DFT results

The neutral sodium self-interstitial in cubic Cs$_{2}$NaWF$_{6}$ (No. 225) (30-atom supercell, elemental reference states) was studied in rev-vdW-DF2 (remark: doubtful: it includes the strain energy of another functional's geometry), where its formation energy equals 2.16 eV.

Within HSE06, the neutral point defect V_Te (site 1 of 2) in Y₄SiPTe₂ (P2/m) (32-atom supercell, referenced to the pure elements) (remark: doubtful: it includes the strain energy of another functional's geometry) is found to have a formation energy of 4.14 eV.

A neutral antimony vacancy in cubic PtSbS (No. 198) (24-atom supercell, elemental reference states) was studied in PET-OMat-S (machine-learned potential), where its formation energy equals 1.57 eV.

Within HSE06, a neutral strontium vacancy in tetragonal Sr$_{2}$Pd$_{4}$Ge$_{3}$Si (No. 115) (30-atom supercell, elemental reference states) (remark: doubtful: it includes the strain energy of another functional's geometry) is found to have a formation energy of 3.72 eV.

A neutral gold vacancy (site 2 of 4) in orthorhombic VAu$_{6}$Cu (No. 47) (32-atom supercell, elemental reference states) was studied in N12 (remark: doubtful: it includes the strain energy of another functional's geometry), where its formation energy equals 0.93 eV.

Within SCAN, a neutral germanium-on-titanium antisite (site 3 of 3) in monoclinic Ti$_{3}$GeO$_{8}$ (No. 3) (24-atom supercell, elemental reference states) (remark: doubtful: it includes the strain energy of another functional's geometry) is found to have a formation energy of 4.88 eV.

A neutral strontium vacancy in tetragonal Sr$_{2}$Au$_{3}$Al$_{4}$Sb (No. 115) (30-atom supercell, elemental reference states) was studied in PET-OMAD-S (machine-learned potential), where its formation energy equals 2.88 eV.

A neutral gallium-on-tin antisite in tetragonal Au$_{7}$GaSn$_{2}$Sb$_{2}$ (No. 139) (24-atom supercell, elemental reference states) was studied in SOGGA (remark: doubtful: it includes the strain energy of another functional's geometry), where its formation energy equals 0.26 eV.

Within PBEsol, a neutral potassium vacancy in rock salt KH (K-rich case, periodic cell with 32 atoms) is found to have a formation energy of 3.13 eV.

A neutral interstitial nitrogen atom in tetragonal PdCuIn$_{4}$ (No. 97) (24-atom supercell, elemental reference states) was studied in HSE06 (remark: doubtful: it includes the strain energy of another functional's geometry), where its formation energy equals 1.49 eV.

A neutral titanium vacancy in cubic Ba$_{2}$TiTaO$_{6}$ (No. 225) (40-atom supercell, elemental reference states) was studied in HSE06 (remark: doubtful: it includes the strain energy of another functional's geometry), where its formation energy equals 3.99 eV.

Within PET-MAD-S 1.6 (machine-learned potential), a neutral interstitial fluorine atom in tetragonal Si$_{9}$C (No. 82) (Si-rich case, periodic cell with 30 atoms) is found to have a formation energy of -2.27 eV.

Within HSE06, a neutral nitrogen vacancy in cristobalite-type PNO (No. 24) (48-atom supercell, elemental reference states) is found to have a formation energy of 3.15 eV.

A neutral phosphorus-on-silver antisite in hexagonal Ca$_{2}$AgZn$_{2}$P$_{3}$ (No. 194) (48-atom supercell, elemental reference states) was studied in PET-OMat-S (machine-learned potential), where its formation energy equals 1.01 eV.

A neutral selenium-on-sulfur antisite (site 2 of 2) in trigonal Hf$_{4}$S$_{2}$Se$_{5}$Te (No. 156) (48-atom supercell, elemental reference states) was studied in rev-vdW-DF2 (remark: doubtful: it includes the strain energy of another functional's geometry), where its formation energy equals 0.54 eV.

A neutral magnesium vacancy (site 2 of 4) in tetragonal Mg$_{7}$CuO$_{8}$ (No. 123) (64-atom supercell, elemental reference states) was studied in PBEsol, where its formation energy equals 5.96 eV.

A neutral titanium vacancy in tetragonal Ti$_{2}$CrRh (No. 123) (32-atom supercell, elemental reference states) was studied in SevenNet-l3i5 (machine-learned potential), where its formation energy equals 2.81 eV.

A neutral niobium vacancy in orthorhombic Nb$_{2}$CN (No. 36) (32-atom supercell, elemental reference states) was studied in PET-MAD-S 1.6 (machine-learned potential), where its formation energy equals 4.98 eV.

A neutral Mg-on-Ca antisite in Ca4Mg (I4/m) (25-atom cell, Ca-rich) was studied in LDA (remark: doubtful: it includes the strain energy of another functional's geometry), where its formation energy equals 0.30 eV.

The neutral point defect V_Cr in ZnB₂CrO₆ (R3̄) (40-atom supercell, referenced to the pure elements) was studied in r2SCAN+rVV10 (remark: doubtful: it includes the strain energy of another functional's geometry), where its formation energy equals 11.83 eV.

Within r2SCAN+D3(BJ)-ATM, a neutral Cl vacancy in RbLi2InCl6 (R-3) (30-atom cell, from the pure elements) (remark: doubtful: it includes the strain energy of another functional's geometry) is found to have a formation energy of 3.40 eV.

A neutral strontium vacancy in cubic Ba$_{3}$SrAu$_{4}$ (No. 229) (32-atom supercell, elemental reference states) was studied in MACE-MPA-0 (machine-learned potential), where its formation energy equals 1.36 eV.

Within MACE-MPA-0 (machine-learned potential), the neutral arsenic self-interstitial in orthorhombic Ga$_{3}$AlP$_{2}$As$_{2}$ (No. 38) (32-atom supercell, elemental reference states) is found to have a formation energy of 2.80 eV.

Within PBEsol, a neutral interstitial oxygen atom in orthorhombic Y$_{3}$Sc$_{2}$In$_{2}$N$_{7}$ (No. 44) (28-atom supercell, elemental reference states) is found to have a formation energy of -0.13 eV.

A neutral silicon vacancy (site 1 of 4) in monoclinic SnSi$_{2}$ (No. 10) (Sn-rich case, periodic cell with 24 atoms) was studied in SevenNet-0 (machine-learned potential), where its formation energy equals 1.25 eV.

Within HSE06, a neutral magnesium vacancy (next to 8 Mg and 4 Sc) in tetragonal Mg$_{5}$Sc$_{4}$ (No. 139) (Sc-rich case, periodic cell with 27 atoms) (remark: doubtful: it includes the strain energy of another functional's geometry) is found to have a formation energy of 0.86 eV.

A neutral arsenic vacancy (site 3 of 3) in rhombohedral Ga$_{3}$Al$_{4}$As$_{7}$ (No. 146) (28-atom supercell, elemental reference states) was studied in PBEsol, where its formation energy equals 3.92 eV.

Within SOGGA11, a neutral Ga vacancy in Sr2AgGa (P4/mmm) (32-atom cell, from the pure elements) (remark: doubtful: it includes the strain energy of another functional's geometry) is found to have a formation energy of 0.37 eV.

Within PET-MAD-S 1.6 (machine-learned potential), a neutral La vacancy in La2Pd4Zn3In (P-4m2) (30-atom cell, from the pure elements) is found to have a formation energy of 3.50 eV.

Within r2SCAN, a neutral scandium-on-copper antisite in orthorhombic Sc$_{5}$Fe$_{2}$Cu (No. 69) (32-atom supercell, elemental reference states) (remark: doubtful: the cells may be in different spin or electronic states, so their differences needn't come from the stated change) is found to have a formation energy of -0.74 eV.

A neutral Rh vacancy in Mg3RhPt2 (P-3m1) (48-atom cell, from the pure elements) was studied in r2SCAN+SOC (remark: doubtful: it includes the strain energy of another functional's geometry), where its formation energy equals 1.01 eV.

Within PBEsol, a neutral gold vacancy (next to 4 Ag and 8 Au) in tetragonal Au$_{3}$Ag$_{2}$ (No. 139) (Ag-rich case, periodic cell with 25 atoms) is found to have a formation energy of 0.78 eV.